First-principles data

Within r2SCAN on r2SCAN+rVV10 geometries, a C atom (in C2H3O2; bonded to 3 H and C) of reacted acetic acid (split into C2H3O2 (on Mg) and H (on O)) on bare, unpassivated (100) MgO (0.71 nm⁻² coverage) (remark: other products may be lower) is found to have a Bader charge of C (ground state) of -0.05 e, a Bader charge of C (with the core hole, counting its charge) of -1.10 e and an adsorbate's gain of Bader electrons with the core hole (which overstates the charge transfer) of 0.08.

A Ga atom (neighbours O at 1.83, 1.83, 1.87 and 1.88 Å; nearest metal Ga at 2.96 Å; 2.4 Å from the defect) at interstitial H (charge +1; as a hydroxyl; nearest metals Ga at 2.4 Å, Zn at 2.5 Å, Zn at 2.7 Å, Zn at 2.8 Å and Ga at 3.0 Å) in a-InGaZnO<sub>4</sub> was studied in HSE06 ΔSCF on r2SCAN geometries (remark: not checked against measurements; a learned potential made the glass; without the cell's charged background, about 0.2 eV higher per unit of positive charge), where its core-level Ga 2p binding-energy shift (relative to its element's mean in the defect-free film) equals 0.52 eV.

Within a collision-limit estimate on r2SCAN-D4//PBE0-D3(BJ) with Lindemann falloff, the gas-phase reaction SiF3N(CH3)2 → SiF3N(CH2)(CH3) + H (remark: not checked against measurements) is found to have a log10 of an upper bound on the rate constant in s⁻¹ (300 °C, in 100 Pa of N2) of -16.4.

the fifth intermediate in the aqueous cleavage of the Si-N bond of Si(OSiH3)(NH2)2-NHSiH3 (a cluster model of silicon oxynitride) by acid hydrolysis with H3O⁺ (3 further explicit waters, etchant at 1 mol/L, associative path; at this point: adduct) was studied in B3LYP-D4/C-PCM, where its Si-N distance (bond to the leaving group) equals 1.977 Å.

Within rev-vdW-DF2, SiH<sub>2</sub>I/NiSi(010) (Ni/Si-terminated, axis convention b < a < c) is found to have a shortest bond from adsorbate Si to surface Si of 2.33 Å, a shortest bond from adsorbate I to surface Ni of 2.69 Å, a Si-H bond length within the adsorbate of 1.50 Å and a Si-I bond length within the adsorbate of 2.55 Å.

Within ωB97M-V//r2SCAN+rVV10, the reaction N-H* + RuCp2 → N-Ru(C5H5)* + CpH (RuCp2 = bis(cyclopentadienyl)ruthenium) at a full inhibitor layer of acetic acid (bound by AcOH + NH2* → C2H3O2* + NH3; 4.3 per nm²) on amorphous Si<sub>3</sub>N<sub>4</sub>, surface groups: 4.3 NH<sub>2</sub>/nm² + 4.3 NH/nm² (supercell area of 1.16 nm²) (remark: not checked against measurements; its edge-sharing tetrahedra may be unusually reactive; one patch of a glass that a learned potential made; the slab has a lower form) is found to have a transition-state energy (relative to the separated reactants) of 2.76 eV, an activation barrier (from the adsorbed state) of 3.63 eV, a shift of the transition-state energy by the inhibitor (inhibited less uninhibited surface, each at its best site) of 0.64 eV, a reaction energy (from the separated reactants to the adsorbed products) of 1.67 eV and a reaction energy (from the separated reactants to the separated products) of 3.02 eV.

the oxidative addition reaction W(CO)<sub>5</sub> + CH<sub>3</sub>CH<sub>2</sub>I → W(C<sub>2</sub>H<sub>5</sub>)I(CO)<sub>5</sub> in the gas phase was studied in ωB97M-V//ωB97X-D3(BJ) (remark: this method missed its lab check on activation energies; backside and radical paths weren't searched), where its activation enthalpy at 298 K (from separated reactants, singlet path) equals 49.4 kJ/mol.

an adsorbed H monomer on clean W<sub>2</sub>N(001) in the tetragonal β-Mo<sub>2</sub>N-type phase was studied in transition-state theory on RPBE with rev-vdW-DF2's prefactor (remark: the same calculation in r2SCAN+rVV10 missed its lab check on barriers; the surface is metastable, as it has a lower form), where its rate per path of hopping in the easiest direction (25 °C) equals 3.1e+06 s⁻¹, its rate per path of hopping in the easiest direction (100 °C) equals 6.6e+07 s⁻¹, its rate per path of hopping in the easiest direction (250 °C) equals 2.2e+09 s⁻¹ and its rate per path of hopping in the easiest direction (400 °C) equals 1.6e+10 s⁻¹.

Within DD-PBE0, F_O in amorphous In-Ga oxide (In:Ga = 3:1) (O site originally coordinated by Ga (1.97 Å) and three In (2.12, 2.19 and 2.32 Å)) (remark: a learned potential made the glass; not checked against measurements; one site in one model) is found to have a reaction energy of filling the O vacancy (negative if favourable) (from ½F2, charge +2 when empty and +1 when filled, Fermi level at the conduction band minimum) of -4.21 eV.

an O vacancy–H complex near the amorphous Al<sub>2</sub>O<sub>3</sub>/bixbyite In<sub>2</sub>O<sub>3</sub>(001) interface (located in bixbyite-type In<sub>2</sub>O<sub>3</sub> at a distance of 7.3 Å from interface 1) was studied in TASK (remark: one site in one model; the passivant doesn't stay bonded at the defect; its depth differs with its charge; the same calculation in HSE06 missed its lab check), where its transition level above valence band of bixbyite In2O3 (+3/+1) equals 1.60 eV.

RuCp2 adsorbed on bare bixbyite Y2O3(111) (non-dissociative adsorption, θ = 0.52 nm⁻²) was studied in r2SCAN+rVV10, where its net Bader charge on the adsorbate equals -0.01 e and its vacuum level shift on adsorption equals -0.54 eV.

An In atom (neighbours O at 2.05, 2.06, 2.09, 2.22 and 2.36 Å; nearest metal Zn at 3.21 Å) in amorphous In-Zn oxide (In:Zn = 1:1) (defect-free, quenched sample 4) was studied in r2SCAN ΔSCF (remark: not checked against measurements; a learned potential made the glass), where its core-level In 3d binding-energy shift (relative to its element's mean in the defect-free film) equals 0.31 eV.

Within GGA-PBEsol, O-substituted N site in an a-SiO<sub>2</sub> stack with TaN(001) electrodes on both sides and 4.0 more O per square nanometre (3.5 Å deep in the electrode from interface 2, site with 6 Ta nearest neighbours, areal density 8.0×10¹³ cm⁻²) (remark: one site in one model; the defect moves or rebonds away from this site) is found to have a Bader charge of the O atom of -1.27 e.

gaseous TiMeCl (name: chloro(methyl)titanium) was studied in binary-encounter-Bethe (BEB) theory on Hartree-Fock orbitals with an ωB97M-V threshold (remark: not checked against measurements; Hartree-Fock's electronic state may differ from DFT's), where its electron-impact ionization rate coefficient (Maxwellian electrons, kT = 2 eV) equals 4.3e-16 m³/s, its electron-impact ionization rate coefficient (Maxwellian electrons, kT = 3 eV) equals 2.9e-15 m³/s, its electron-impact ionization rate coefficient (Maxwellian electrons, kT = 5 eV) equals 1.7e-14 m³/s and its electron-impact ionization rate coefficient (Maxwellian electrons, kT = 10 eV) equals 7.9e-14 m³/s.

An In atom (bonded to 5 O at 2.05 to 2.33 Å) in a-InGaZnO (In:Ga:Zn = 3:1:2) (non-defective cell, melt-quench realization 5) was studied in r²SCAN (remark: such values missed their lab check, which had only other elements; a learned potential made the glass), where its quadrupole coupling C_Q of ¹¹⁵In equals 270 MHz and its field-gradient asymmetry η equals 0.18.

La<sub>2</sub>Zn<sub>17</sub> (R-3m, no. 166) (r2SCAN-relaxed structure) was studied in HSE, where its product ρλ of resistivity and mean free path (constant mean free path, along a) equals 22.3 ×10⁻¹⁶ Ω m², its product ρλ of resistivity and mean free path (constant mean free path, along c) equals 20.8 ×10⁻¹⁶ Ω m² and its product ρλ of resistivity and mean free path (constant mean free path, from the conductivity's mean over directions) equals 21.8 ×10⁻¹⁶ Ω m².

The band of the antisymmetric Hf-Cl stretch of Cl bonded to Hf (one mode per cell) at the reacting site after the step O-H* + HfCl4 → O-HfCl3* + HCl on surface-hydroxylated α-Al<sub>2</sub>O<sub>3</sub>(0001) with bridge-bonded OH at an areal density of 15.3 nm⁻² (simulation cell of 1.4 nm²) was studied in rev-vdW-DF2 (remark: such values missed their lab check in r2SCAN+rVV10; the product may have lower forms; less sure, as it couples to atoms that were held), where its harmonic wavenumber equals 300 cm-1.

the reaction AlH(acac)* → Al(acac)* + H* on Al/Co-terminated CoAl(110) (acac: acetylacetonate) was studied in harmonic transition-state theory on rev-vdW-DF2 (remark: this method missed its lab check on barriers), where its log10 of the backward rate constant in s⁻¹ (300 °C, per site at unit coverages) equals 12.1.

Within ωB97M-V//ωB97X-D3(BJ), the gas-phase dissociation W(tBu)F5⁺ (in loosely held pieces) → WF5 + tBu⁺ (remark: not checked against measurements) is found to have a dissociation energy at 0 K of 0.35 eV.

cyclo[CCHCHCH(O)CHCH]* + O* → cyclo[CCCHCH(O)CHCH]* + OH* on Ru(10-15) was studied in RPBE//rev-vdW-DF2, where its activation barrier from the separately adsorbed reactants equals 1.74 eV.

one Ga atom on a free-standing 1H-NbS<sub>2</sub> monolayer with a top-bottom S vacancy pair at the closest possible separation (as adsorbed) was studied in rev-vdW-DF2, where its Bader charge of Ga equals 0.40 e, its Hirshfeld moment of Ga equals 0.00 μB, its net spin moment equals 0 μB, its shortest Ga-S distance equals 2.45 Å and its shortest Ga-Nb distance equals 2.73 Å.

Within scalar-relativistic LDA, a neutral Pt atom interacting with a neutral Pb atom in vacuum (lowest electronic state found, relative to the separated-atom limit) (remark: not checked against measurements) is found to have an interaction energy (1 Å apart) of 381.8 eV and an interaction energy (1.1 Å apart) of 243.4 eV.

An O atom (bonded to 2 In and 2 Zn; 3.02 Å from the defect) at an O vacancy (charge +2; the missing O was bonded to 3 In and 1 Zn; nearest metals In at 2.4 Å, In at 2.5 Å, Zn at 2.7 Å, In at 2.9 Å and Zn at 3.1 Å) in a-InGaZnO (In:Ga:Zn = 5:1:6) was studied in HSE06 on r2SCAN geometries (remark: such values missed their lab check; a learned potential made the glass), where its quadrupole coupling C_Q of ¹⁷O equals -2.95 MHz.

An O atom (in C5MoO5; bonded to C and Mo) of reacted Mo(CO)6 (split into C5MoO5 (on Co) and CO (on Co)) on uncovered (0001) face of cobalt (1.19 nm⁻² coverage) was studied in r2SCAN ΔSCF on r2SCAN+rVV10 geometries (remark: its lab check passed, but had no case like this; other products may be lower), where its core-level O 1s binding energy (from the Fermi level, calibrated to one measured line) equals 531.10 eV.